First-principles data

Compound, System, Method, Remark, "Al 2p3/2 binding energy (referenced to the vacuum level of the adsorbate-free surface, calibrated to one measured line) [eV]"
clean α-Al2O3(0001), "surface Al atom (bonded to 3 O, and to C of the adsorbate; 0.7 Å above the adsorbate-free surface's top heavy atom) beside reacted SiHMe3 (split into C2H7Si (on Al and O) and CH3 (on Al)), surface coverage 0.73 nm⁻²", PBEsol ΔSCF on r2SCAN+rVV10 geometries, "its lab check passed, but had no case like this; its calibration, in a metal, may not carry over; other products may be lower", 77.92